{"formula": "La4C7", "sg": "P21/c", "xc": "r2SCAN", "heat of formation [eV per atom]": -0.33}
{"formula": "Li3ScRh2O6", "sg": "C2/m, No. 12", "xc": "r2SCAN", "heat of formation [eV per atom]": -2.03}